The (012) surface of MnCo (space group Imma) was studied in r2SCAN, where its surface energy σ equals 2.1 J m-2. Within r2SCAN, Zr2VAl3 (space group R-3m) is found to have a bulk modulus B of 119 GPa. Zn3Hg2O5 (space group P2_1, monoclinic) was studied in r2SCAN+rVV10, where its theoretical smallest direct gap equals 0.89 eV. Within r2SCAN, MnW4Si2 (space group I4/mcm, tetragonal) is found to have a cell volume per atom of 14 A^3/atom. Within r2SCAN, CoW2ScB3 (space group Cmcm, orthorhombic) is found to have a bulk modulus B of 271 GPa. Au5SbS4 (space group Cc) was studied in r2SCAN+rVV10, where its theoretical smallest direct gap equals 1.25 eV. HfSc2MnSe6 (space group Fdd2, orthorhombic) was studied in r2SCAN+rVV10, where its maximum atomic magnetic moment μ_max equals 4.36 μ_B, its saturation magnetisation μ_0M_s equals 0.00 T and its energy of the lowest non-ferromagnetic order relative to the ferromagnetic state equals -3 meV per magnetic atom. Within r2SCANh, Zr2GaScNaN5 (space group P3m1, trigonal) is found to have a theoretical band-gap energy of 1.9 eV. Within r2SCAN+rVV10, Al4CoBi7O18 (space group P1, triclinic) is found to have a maximum atomic magnetic moment μ_max of 2.70 μ_B and a saturation magnetisation μ_0M_s of 0.00 T. Within PBEsol, Os14Ta38C33 (space group P-3, trigonal) is found to have a magnetization M of 0.0 μB/atom. Within r2SCAN, AlCoO3 (space group P6_3/mmc, hexagonal) is found to have a formation enthalpy of -2.2 eV per atom. Within r2SCAN+rVV10, Ti2VMoTe5 (space group I4mm) (remark: the magnetic order is undecided) is found to have a maximum atomic magnetic moment μ_max of 1.58 μ_B, a saturation magnetisation μ_0M_s of 0.07 T, a magnitude of the spin polarisation P at the Fermi energy of 13 % and an energy of the lowest non-ferromagnetic order relative to the ferromagnetic state of 0.0 meV per magnetic atom. Co3CaB2 (space group P6/mmm, hexagonal) was studied in r2SCAN, where its bulk modulus B equals 200 GPa. Ag3ZrNbS5 (space group P3) was studied in r2SCAN+rVV10, where its magnetization M equals 0.0 μB/atom. Pd3FeSc4Sb4 (space group P-43m, cubic) was studied in r2SCAN+rVV10, where its maximum atomic magnetic moment μ_max equals 2.07 μ_B, its saturation magnetisation μ_0M_s equals 0.08 T, its magnitude of the spin polarisation P at the Fermi energy equals 26 % and its energy of the lowest non-ferromagnetic order relative to the ferromagnetic state equals 27 meV per magnetic atom. indium manganite (space group Cc, monoclinic) was studied in r2SCAN, where its formation enthalpy equals -1.9 eV per atom. Within r2SCAN+U, VAlO3 (space group R3c, rhombohedral) is found to have a stabilization energy of the best altermagnetic state over the best non-altermagnetic state of -29.5 meV per magnetic atom. Cu5YS4 (space group Pnma, orthorhombic) was studied in r2SCAN+rVV10, where its magnetization M equals 0.0 μB/atom. Within r2SCAN, La8Fe4Ti4SiAs3N12 (space group P4mm) is found to have a D_calc of 6.31 g cm⁻³, an energy relative to competing phases of 49 meV atom⁻¹, an energy of cohesion of 5.81 eV per atom and a total DOS at the Fermi energy of 0.06 per eV per atom. Within r2SCAN, RbCl4F5 (space group I4/m, tetragonal) is found to have a shear elastic modulus of 2 GPa and a modulus of elasticity in tension of 6 GPa. Within r2SCAN, an AlPtSc(112) slab (space group I4mm, tetragonal) is found to have a surface energy σ of 1.3 J m-2. Within r2SCAN+U, CsFeO2 (space group P21/c) is found to have a shear elastic modulus of 20 GPa and a modulus of elasticity in tension of 52 GPa. Within r2SCAN, Mg2BaTe3 (space group Immm, orthorhombic) is found to have a magnetization M of 0.0 μB/atom. MnAcNdLaPO3Te (space group R-3m, rhombohedral) was studied in HSE06 (remark: 4f levels left out), where its theoretical smallest direct gap equals 1.51 eV.